DFT results

## trigonal InSiTe3 in P-31m, trigonal, under biaxial strain of +0.8% in the (0001) plane
HSE06+D3 results
frequency of the lowest Γ-point optical mode (negative values denote imaginary frequencies): 32.21 cm-1

## cubic PdFe4Zr in F-43m, cubic
r2SCAN+rVV10 results
net spin moment: 1.6 μ_B/atom